Q: What does r²SCAN give for GdHO (Pnma)?
A: The density is 7.33 g/cm³, the energy above competing phases is -38 meV/atom and the cohesive energy is 5.47 eV/atom.

When VP (P63/mmc) is measured, the density is 5 g/cm³ (X-ray).
Task: estimate the r²SCAN result for NiAs-type VP (#194).
Answer: density 4.86 g/cm³, cohesive energy 4.95 eV/atom and states at Fermi level 0.381 per eV per atom

Q: What does r²SCAN give for PrCoC2 (#9)?
A: The density is 7.06 g/cm³, the energy above competing phases is -73 meV/atom and the states at Fermi level is 0.18 per eV per atom.

Q: What does r²SCAN give for Ag7CoCr8Zr8S32 (#42)?
A: The density is 4.35 g/cm³, the energy above competing phases is 19 meV/atom and the cohesive energy is 4.63 eV/atom.

Task: estimate the r²SCAN result for BaCuSeF (#129).
Answer: density 6.08 g/cm³, energy above competing phases -26 meV/atom and cohesive energy 4.58 eV/atom

Task: estimate the r²SCAN result for Hf2SiAs3 (#115).
Answer: density 9.33 g/cm³, energy above competing phases 11 meV/atom and states at Fermi level 0.27 per eV per atom

Measurements on Pd7Se4 (P21212) find a density of 9.39 g/cm³ (annealed at 405 C).
Task: estimate the r²SCAN result for Pd7Se4 (#18).
Answer: density 9.12 g/cm³, energy above competing phases -6 meV/atom, cohesive energy 3.83 eV/atom and states at Fermi level 0.44 per eV per atom

Q: What does r2SCAN+rVV10 give for As2Te2S (P21/c)?
A: The density is 5.04 g/cm³, the energy above competing phases is 53 meV/atom and the cohesive energy is 2.84 eV/atom.